First-principles data

| crystal | space group | case | method | remark | energy of formation [eV] |
|---|---|---|---|---|---|
| TaRuP | Pnma | neutral Ru-on-Ta antisite, 24-atom cell, from the pure elements | hybrid DFT (HSE06) | doubtful: it includes the strain energy of another functional's geometry | 1.4 |
| TiNbV | P4/nmm, No. 129 | neutral vanadium-site vacancy, pure-element reservoirs, 24-atom supercell | DFT-PBEsol | - | 2.4 |
| Rh$_{2}$Cu$_{5}$ | P-1, No. 2 | neutral Rh-site vacancy, supercell of 28 atoms, under copper-rich conditions | DFT (r2SCAN) | - | 1.1 |
| K$_{3}$YCl$_{6}$ | R-3, No. 148 | neutral interstitial Cl, pure-element reservoirs, 30-atom supercell | DFT-PBEsol | doubtful: the cell, or its vacuum, may be too small for this result | 0.7 |
| K$_{2}$ScSbTe$_{4}$ | P2/m, No. 10 | neutral Sb-site vacancy, pure-element reservoirs, 32-atom supercell | SevenNet-0 (machine-learned potential) | - | 1.2 |
| ZrCuGaGe | P4/nmm, No. 129 | neutral interstitial H, pure-element reservoirs, 32-atom supercell | DFT-PBEsol | - | 0.1 |
| SnGeSe2 | - | neutral Sn vacancy (site 2 of 2) in a sheet, 32-atom cell, from the pure elements | MACE-MPA-0 (machine-learned potential) | - | 0.8 |
| Tl2SeBr6 | I4/m | neutral Se-on-Br antisite (site 1 of 2), 36-atom cell, from the pure elements | MACE-MPA-0 (machine-learned potential) | - | 1.0 |
| TaNbCN | P6$_{3}$mc, No. 186 | neutral Nb on the Ta site, pure-element reservoirs, 32-atom supercell | DFT (r2SCAN) | - | 0.0 |
| NbNi$_{2}$Te$_{2}$Se | P-1, No. 2 | neutral Se on the Nb site, pure-element reservoirs, 36-atom supercell | PET-OMat-S (machine-learned potential) | doubtful: it includes the strain energy of another functional's geometry | 2.8 |
| LaPdNiSb$_{2}$ | P4/nmm, No. 129 | neutral Ni-site vacancy, pure-element reservoirs, 30-atom supercell | vdW-DF2 | doubtful: it includes the strain energy of another functional's geometry | 0.0 |
| K$_{2}$NaTiOF$_{5}$ | I4mm, No. 107 | neutral Na on the K site, pure-element reservoirs, 30-atom supercell | hybrid DFT (HSE06) | doubtful: it includes the strain energy of another functional's geometry | 0.6 |